Calculated properties

Compound	Space group	Case	Theory	Work function [eV]
Bi3RhZrIr3O14 (001)	C2	-	DFT-r2SCAN	4.16
TiRe	Pm-3m	(210) surface	DFT-r2SCAN	4.09
orthorhombic Mn2B (012)	Fddd	-	DFT-r2SCAN	4.44
Cr4Tc2NiAl2B6	Cmmm	(101) surface, no spin	DFT-PBEsol	4.96
ZrReN2 (110)	Pnma	-	DFT-PBEsol	3.76
Ti4Fe2Pd3Sn4 (101)	P42/nmc	-	DFT-r2SCAN	4.23
V2MoIn (311)	Fm-3m	-	DFT-r2SCAN	3.93
La2Rh3Ge	R-3m	(01-12) surface	DFT-PBEsol	3.39
YScO2 (0001)	R-3m	-	DFT-r2SCAN	3.58
MnRu2Al3	P-3m1	(0001) surface	DFT-r2SCAN	4.15
WOs9	P63/mmc	(0001) surface	DFT-r2SCAN	5.13
ScZrS2 (10-10)	P63/mmc	-	r2SCAN+rVV10	4.11